Simulation summary

SCAN gives Pt2SiGe2 (R3m) a density of electronic states g(E) within roughly 0.2 eV on either side of the Fermi level of 0.440 states/eV per atom.

HSE06 predicts that Hf5Mo2 (I4/mmm) (on the lattice of Ti5Mo2) has a calculated band gap of 0.00 eV.

r2SCAN predicts that MoNi5Al4 (P4/mmm) (+0.5% biaxial strain in the (001) plane) has a lattice strain Δd/d_0 of the (001) planes of -0.714 %.

PBEsol gives Ta2WMoN4 (P3m1) (at 4 GPa) a cell volume per atom of 10.2 Å^3/atom.

PBEsol predicts that tetragonal CCrN2V2 (No. 139) (on the lattice of CrNb2CN2) (remark: doubtful) has a net spin moment of 0.30 μB per atom.

PBEsol predicts that cubic Ba3GeO (No. 221) has a G_Hill of 27.51 GPa, a Young's modulus E in the Hill approximation of 67.76 GPa, a stiffness matrix element C11 of 85.04 GPa, a stiffness matrix element C12 of 20.58 GPa, a stiffness matrix element C44 of 24.75 GPa and a ν_VRH of 0.232.

r2SCAN gives tetragonal Hf2RuV (No. 123) (on the lattice of Hf2TaRu) a stiffness matrix element C13 of 78.71 GPa, a stiffness matrix element C33 of 162.4 GPa, a stiffness matrix element C44 of 72.18 GPa, a ν_VRH of 0.265, a v_L (polycrystal) of 4.343 km s⁻¹ and an aggregate shear-wave velocity V_S of 2.456 km s⁻¹.

optPBE-vdW predicts that rhombohedral CrNTi2 (No. 160) has a formation energy from the elements of -0.77 eV per atom.